[HSE06] AlSnO3 (No. 162) (remark: doubtful: it includes the strain energy of another functional's geometry): E_f = -2.23 eV atom⁻¹
[HSE06] La5As4S (No. 139), (110) slab, 9.1 Å film (remark: doubtful): vacuum work function = 2.98 eV
[HSE06] MgB4 (No. 62), chlorine on the boron site (5-fold site), 1 in 32: computed widest band gap in the vicinity of the Fermi level = 1.016 eV, computed highest occupied to lowest unoccupied eigenvalue gap = 1.016 eV
[HSE06] TiPt4Pd3Si8 (Pm), neutral Si vacancy (site 7 of 8), 32-atom cell, from the pure elements (remark: doubtful: it includes the strain energy of another functional's geometry): energy of formation = 1.37 eV
[r2SCAN] NiBiTe (Pmn21), Al substituting for Ni, 1 in 8: lattice parameter a = 4.028 Å, lattice constant b = 5.467 Å, lattice parameter c = 6.544 Å, average distance from the impurity site to the 6 nearest atoms = 2.813 Å, change in cell volume per atom = 2.876 %
[HSE06] InAl3N3P (No. 6), neutral phosphorus-site vacancy, 32-atom cell: computed widest band gap in the vicinity of the Fermi level = 1.791 eV, computed highest occupied to lowest unoccupied eigenvalue gap = 0.000 eV
[HSE06] TaNb2W8 (C2/m), (100) surface, 7.8 Å film (remark: doubtful: it includes the strain energy of another functional's geometry): surface formation energy = 3.67 J/m²
[r2SCAN] CeNi2Al3 (P6/mmm), K substituting for Ce, 1 in 6: substitution energy = 3.79 eV